Task: estimate the HISS result for Mg2Pt9Ir [P4/mmm, no. 123] (remark: doubtful).
Answer: net magnetic moment 0.40 μB per atom

Task: estimate the DFT-r2SCAN result for CrBrI2 [Cmcm, no. 63] (remark: not the ground state).
Answer: net magnetic moment 0.75 μB per atom

Task: estimate the HSE06+BSE result for Xe [P63/mmc] (-1.2% biaxial strain in the (0001) plane).
Answer: binding energy of the lowest direct exciton 1.470 eV, energy of the lowest bright exciton 5.902 eV and refractive index at 589 nm with excitons 1.584
Experimentally, unstrained Xe (solid, Fm-3m) has an exciton binding energy of 1 eV (single crystal, n=1 Frenkel exciton) and a refractive index of 1.49 (at 488 nm, 60 K).

Q: What does DFT-r2SCAN give for ordered CuS0.5Te0.5 [R3m, no. 160]?
A: The density of states within about 0.4 eV of the Fermi level is 0.722 states/eV per atom.

Task: estimate the DFT-HSE06 result for pyrite-type PtO2.
Answer: calculated smallest direct gap 1.531 eV and hole mass (harmonic mean over directions) 2.035 m_e

Task: estimate the vdW-DF2 result for In5Ga2PSb6 [R3m, no. 160].
Answer: volume 36.4 Å³ per atom

Task: estimate the DFT-r2SCAN result for NbRu2Fe [P4/mmm, no. 123].
Answer: lowest optical phonon at the zone centre (negative if imaginary) 137.0 cm⁻¹

Q: What does DFT-HSE06 give for Sc5RuAu4 [P4/mmm, no. 123]?
A: The density of states within about 0.2 eV of the Fermi level is 0.446 states/eV per atom.

Task: estimate the DFT-r2SCAN result for MgScAlTe4 [I-4, no. 82] (under uniaxial strain of -0.5% in the [110] direction).
Answer: calculated smallest direct gap 1.961 eV

Q: What does DFT-r2SCAN give for Hf3FeIr2 [P4/mmm, no. 123] ((001)-plane biaxial strain: -2.4%)?
A: The lattice constant a is 3.147 Å, the lattice constant c is 9.954 Å, the density is 16.43 g/cm³, the mean distance to the nearest neighbour is 2.748 Å, the shortest distance from Hf to its first shell of neighbours is 2.717 Å and the longest distance from Hf to its first shell of neighbours is 3.419 Å.

Q: What does DFT-HSE06 give for Cu6PbWS8 [F-43m]?
A: The formation energy is -0.42 eV per atom.

Q: What does MACE-MPA-0 (machine-learned potential) give for V6GaN [R-3]?
A: The volume is 12.8 Å³ per atom.

Task: estimate the r2SCAN+rVV10 result for Mn3CdO4 [Pmmm, no. 47] (remark: not the ground state).
Answer: net magnetic moment 1.88 μB per atom

Task: estimate the DFT-HSE06 result for HfZr7C4N [R3m].
Answer: density of states within about 0.4 eV of the Fermi level 0.267 states/eV per atom

Task: estimate the LAK result for HfZrVSe6 [P3m1, no. 156].
Answer: density of states within about 0.2 eV of the Fermi level 0.290 states/eV per atom, spin polarisation near the Fermi level -3.88 % and largest spin moment on one atom 1.970 μB

Q: What does RPA@r2SCAN give for Pb2SBr2 [R-3m, no. 166]?
A: The formation energy is -0.93 eV per atom.

Task: estimate the PET-OMat-S (machine-learned potential) result for ordered CaAl1.5Ga2.5 [Amm2, no. 38] ((010)-plane biaxial strain: +1%).
Answer: volume 21.3 Å³ per atom

Q: What does DFT-HSE06 give for rhombohedral BiFeO3 [R3c] (+2% biaxial strain in the (11-20) plane, other dimensions held)?
A: The mean electron effective mass is 2.30 electron masses.

Q: What does DFT (LDA) give for CaLaGeSn [Amm2, no. 38]?
A: The volume is 27.1 Å³ per atom.

Q: What does r2SCAN+rVV10 give for Hf2VIn [P4/mmm] (+1% biaxial strain in the (001) plane)?
A: The calculated band gap is 0.00 eV.

Q: What does DFT (LDA) give for CaMgCu2P2 [P-3m1, no. 164]?
A: The volume is 15.8 Å³ per atom.

Task: estimate the DFT-PBEsol result for TaCo6Si5 [Cmmm, no. 65] (6 GPa).
Answer: volume 10.8 Å³ per atom

Q: What does DFT-PBEsol give for Ti2AlC MAX phase [P6_3/mmc, no. 194] ((10-10)-plane biaxial strain: +3%)?
A: The volume is 14.3 Å³ per atom.

Q: What does PET-OMat-S (machine-learned potential) give for RuBi2 [Pnnm]?
A: The elastic Debye temperature is 240.3 K.